Calculated properties

crystal	space group	functional	result
TaVRu₂Sb₂	Pm	HSE06	calculated minimum direct band gap 1.34 eV; calculated electronic band gap E_g with SOC included 1.13 eV; calculated min. direct gap (incl. SOC) 1.21 eV
Ir5Zn2SiB2	P4/mbm	r2SCAN	resistivity–mean free path product along the worst axis 37.4 ×10⁻¹⁶ Ω m²
Y₅NiRh₄	P4/mmm	r2SCAN	ε_2 at 0.5 eV excluding the intraband (Drude) term 77; ε_2 at 0.75 eV excluding the intraband (Drude) term 44; ε_2 at 1 eV excluding the intraband (Drude) term 29; ε_2 at 1.25 eV excluding the intraband (Drude) term 18; ε_2 at 1.5 eV excluding the intraband (Drude) term 14; ε_2 at 2 eV excluding the intraband (Drude) term 8.6
Lu2Ni2Al	Immm	r2SCAN	DOS at the Fermi level 0.52 per eV per atom
Co₂PdPt₃	P4/mmm	r2SCAN	shortest Co–Pt bond length 2.61 angstrom; closest Pd–Pd contact distance 2.70 angstrom
MgZr5Sn3	P63/mcm	r2SCAN	average partial charge on zirconium by Bader partitioning 0.89 e; average partial charge on tin by Bader partitioning -1.68 e
Cs₂Na₁₂Te₇	P6̄	r²SCAN+rVV10	average partial charge on cesium by Bader partitioning 0.73 e; average partial charge on sodium by Bader partitioning 0.82 e; average partial charge on tellurium by Bader partitioning -1.62 e
Ca₂RhSbO₆	P2₁/c	r2SCAN	electron DOS mass m_de 3.9 m_e; N_c at 300 K 1.9e+20 cm^-3; energy distance from the lowest conduction band to the next 0.00 eV; hole mass 2.1 m_e; hole density-of-states effective mass 4.3 m_e; N_v at 300 K 2.2e+20 cm^-3